First-principles data

formula	symmetry	case	method	remark	result
bond scission in adsorbed SiFI3 yielding SiI3* + F* on the Si/Ti-terminated (131) plane of the C54 polymorph of TiSi2 (Miller indices for a < b < c)	-	-	harmonic transition-state theory on RPBE//rev-vdW-DF2	an adsorbate has partly split; close to its periodic image, so may depend on the cell's size; the path may rise further; it probably has a faster way to split; only an estimate, as no saddle converged	log10 of the forward rate constant in s⁻¹ at 200 °C 5.0; log10 of the forward rate constant in s⁻¹ at 300 °C 6.3; log10 of the forward rate constant in s⁻¹ at 400 °C 7.1
single Si vacancy in the near-interface region of Si3N4 on (001)-oriented Si	-	9.3 Å into the Si from interface 1, at a site bonded to 4 Si	hybrid DFT (HSE06)	one site in one model; a nearby site is lower; a lower state of another sort isn't counted; the defect moves or rebonds away from this site; this method missed its lab check	(0/-1) charge transition level above the Si VBM 0.58 eV; E_CBM(Si) − ε(0/-1) 0.54 eV; (0/-1) charge transition level above the a-Si3N4 VBM 2.16 eV; energy from the 0/-1 transition level up to the amorphous Si3N4 CBM 2.29 eV
amorphous In-Ga-Zn-O (In:Ga:Zn = 3:1:1)	-	O atom (neighbours Ga at 1.92 Å (which has 3 O), Zn at 1.96 Å (4 O), In at 2.06 Å (5 O), In at 2.31 Å (5 O); 2.42 Å from the defect) at an O vacancy with one H 2.9 Å away (charge 0; as H on metal; the missing O was bonded to 2 In, 1 Ga and 1 Zn; the metals nearest to the vacant site are Ga at 1.6 Å, In at 2.2 Å, In at 2.3 Å, Zn at 2.4 Å and Ga at 3.2 Å)	DFT (r2SCAN)	a learned potential made the glass; the structure isn't a minimum in HSE06; it may ionize in a larger cell; this form is never the stable one in HSE06	spin-up minus spin-down s-electron count in the atomic PAW sphere 0.007 electrons; p contribution to the atom's net spin in its projector augmented-wave (PAW) sphere 0.068 electrons
monoclinic HfO2	P21/c	S_O defect, charge +4, on the O site with 3 Hf at 2.04 to 2.14 Å, atom: Hf with 6 O at 2.02 to 2.26 Å and 1 S at 2.51 Å, 2.4 Å from the defect	HSE06 ΔSCF on r2SCAN geometries	such values missed their lab check, which had only other elements; metastable, as the same atoms form a lower defect; the frozen core may make Hf's shifts 10 to 20% too large	EB(Hf 4f) − EB(Hf 4f, perfect crystal) 0.77 eV